When the etch step (*Si)2(*SiH)SiF + HF(g) → (*Si)2SiF2 + *SiH2 (HF breaking the Si-Si dimer bond; doped with P; P in place of a subsurface Si, two bonds from the site) on (2×1)-reconstructed Si(100) surface with each dimer atom capped by a single H (A_cell = 1.18 nm²) is calculated with rev-vdW-DF2//r2SCAN+rVV10 (remark: not checked against measurements; a state is metallic, and so sensitive to the k-mesh), the adsorption energy ΔE_ads of the unreacted species (more negative = more strongly bound) is -0.35 eV.

When the ligand transfer F* + BCl3 → Cl* + BFCl2, which hands Cl to a top Si atom (originally bonded to 3 O and 1 F) on α-cristobalite SiO2(101) with 4.9 F per nm² (1.63 nm² cell) is calculated with RPBE//r2SCAN+rVV10 (remark: not checked against measurements), the adsorption energy E_ads prior to reaction, with negative values for exothermic adsorption is 0.23 eV, the net reaction energy including product desorption, relative to the separated reactants is -0.02 eV, the reaction energy from the separated reactants to the adsorbed products, before desorption is 0.17 eV and the desorption energy (E_des) of the gas-phase product is -0.19 eV.

When the reaction N-H* + Zr(NMe2)4 → N-Zr(NMe2)3* + HNMe2 (first ligand exchange) on β-Si3N4(0001) substrate with reactive-site densities of 6.0 NH2/nm² and 6.0 NH/nm² (in-plane supercell area 1.50 nm²) is calculated with ωB97M-V//r2SCAN+rVV10 (remark: not checked against measurements), the E_ads of the unreacted molecule (negative = bound) is -0.98 eV, the overall reaction energy, from separated reactants to separated products is -0.80 eV, the reaction energy from separated reactants to adsorbed products, before desorption is -0.91 eV and the E_des of the gaseous product is 0.11 eV.

When the reaction SiH4(g) → SiH3* + H* (dissociative adsorption) at the two atoms of one dimer (bare Si and bare Si) on adsorbate-free Si(001)-2×1 with one Ge atom on the nearest crystallographically similar top site not bonded to the site (in-plane supercell area 2.36 nm²) is calculated with r2SCAN+rVV10 (remark: not checked against measurements), the E_ads of the unreacted molecule (negative = bound) is -0.43 eV and the energy of reaction, from isolated reactants to product is -2.25 eV.